Simulation summary

Within spin-polarised G0W0@HSE06 (with PBEsol+U's spin-orbit coupling added), monoclinic Fe2MgO3 in C2/c, no. 15 (start: HSE06) is found to have a SOC-corrected G₀W₀ bandgap (HSE06 starting point) of 2.94 eV, a conduction-band-edge exchange splitting ΔE_ex (G₀W₀/HSE06 + SOC) of 0.00 eV and an offset of the lowest unoccupied d level above the conduction band edge from HSE06-based G₀W₀ including spin-orbit coupling of 0.75 eV.